Simulation summary

β-Si₃N₄, interstitial O complexed with C replacing Si by r2SCAN meta-GGA (remark: C_Si–O_i(0) can rearrange into a lower defect; C_Si–O_i can rearrange into a lower defect) → metastable transition level ε(-1/0) measured from the VBM 2.24 eV
α-Al₂O₃, interstitial H complexed with C replacing Al by r2SCAN meta-GGA → metastable transition level ε(0/+1) measured from the VBM 1.51 eV, metastable transition level ε(-1/0) measured from the VBM 4.70 eV